DFT results

Crystal	System	Functional	Remark	Longest molybdenum-chlorine bond length in the adsorbate [Å]
Mo((CH3)3CN)2Cl2 adsorbed on Mo(110) precovered with 2.3 (CH3)3CN per nm²	periodic surface cell of 1.75 square nanometres	rev-vdW-DF2	it may split as it lands	2.73